Simulation summary

Ag2PtF6 in P42/mnm / DFT-r2SCAN / V_zz(Ag) 1.34 ×10²¹ V/m² / quadrupole asymmetry parameter for silver 0.74
Ca2Pd3Ga4Sn in P-4m2 / DFT-r2SCAN / cell volume per atom 19.7 Å3/atom
monoclinic In₄Sc₃Zr₂ in C2/m, monoclinic / DFT-r2SCAN / worst-axis ρ_0λ 57.7 ×10⁻¹⁶ Ω m²
Sc2PdPt in Fm-3m / DFT-r2SCAN / average QTAIM atomic volume of Sc 10.4 Å³ / average QTAIM atomic volume of Pd 22.8 Å³ / average QTAIM atomic volume of Pt 27.3 Å³
monoclinic BaMn₂O₁₄Si₄Sr₂ in C2, monoclinic / r2SCAN+U / shear modulus 46.0 GPa / elastic modulus 121 GPa / Poisson coefficient 0.31 / theoretical density 4.28 g/cm³ / incompressibility K 106 GPa / universal anisotropy index A^U 1.5
orthorhombic Ni₂Si₂Y₃ in Immm, orthorhombic / DFT-r2SCAN / unscreened plasma frequency 2.85 eV / Fermi velocity v_F (rms) 3.31 ×10⁵ m/s / ρ_0λ product 21.1 ×10⁻¹⁶ Ω m² / lowest Drude plasma frequency 2.15 eV / largest intraband plasma frequency 3.74 eV / ρ_0λ along the best axis 13.0 ×10⁻¹⁶ Ω m²
tetragonal Mg₅Mo₂O₃₀Sr₁₀W₃ in I4/m, tetragonal / r2SCAN+SOC / spin splitting of the valence band 0.00 meV / spin-splitting coefficient α_VB 0.00 eV Å / SOC-induced conduction-band spin splitting 0.00 meV / k-linear conduction-band spin-splitting coefficient 0.00 eV Å
tetragonal ClO₂Rb₅ in I4/mcm, tetragonal / r2SCAN+SOC / spin splitting of the valence band 0.00 meV / spin-splitting coefficient α_VB 0.00 eV Å / SOC-induced conduction-band spin splitting 0.00 meV / k-linear conduction-band spin-splitting coefficient 0.00 eV Å
Cs2US2Br4 in C2/m / DFT-HSE06 / theoretical E_g 2.55 eV
SrPt2Zn2 in I4/mmm / DFT-r2SCAN / λ_dip (reflectance) 700 nm / reflectance R(λ_dip) 43 %
tetragonal Ni₈Zn in I4/mmm, tetragonal / DFT-r2SCAN / formation enthalpy -0.04 eV per atom
monoclinic Ga₃Pd₅Pt₂ in C2/m, monoclinic / DFT-r2SCAN / worst-axis ρ_0λ 32.8 ×10⁻¹⁶ Ω m²
monoclinic Sc₃SnZr in P2₁/m, monoclinic / DFT-r2SCAN / distance between nearest scandium atoms 3.04 Å / Sc–Zr nearest-neighbor distance 3.06 Å / Sc–Sn nearest-neighbor distance 3.09 Å
ZrAu4 in I4/m / DFT-HSE06 / theoretical E_g 0.00 eV
Na3Cu(NO3)(P2O7)·3H2O in P21/m / DFT-r2SCAN / elastic constant C11 62.1 GPa / elastic constant C12 15.3 GPa / elastic constant C13 18.0 GPa / elastic constant C22 56.0 GPa / elastic constant C23 23.3 GPa / elastic constant C33 66.0 GPa
cubic In₃RuY in Pm3̄m, cubic / DFT-r2SCAN / V_zz(Y) 7.26 ×10²¹ V/m² / quadrupole asymmetry parameter for yttrium 0.00 / V_zz(Ru) 2.09 ×10²¹ V/m² / quadrupole asymmetry parameter for ruthenium 0.00 / Ru quadrupolar coupling constant C_Q (absolute value) 23.2 MHz / highest-frequency Ru NQR line 6.97 MHz